a-InGaZnO$_{4}$ cooled at a rate of 270 × 10¹² K/s, O atom (bonded to 2 In and 2 Zn; 3.75 Å from the defect) at an O vacancy (charge +2; the missing O was bonded to 2 In and 2 Zn; nearest metals Zn at 1.6 Å, Zn at 1.9 Å, In at 2.5 Å, In at 2.6 Å and Ga at 3.0 Å)
functional: HSE06 on r2SCAN geometries
remark: such values missed their lab check; a learned potential made the glass; includes a lasting rearrangement of the glass
¹⁷O quadrupolar coupling constant C_Q: 3.68 MHz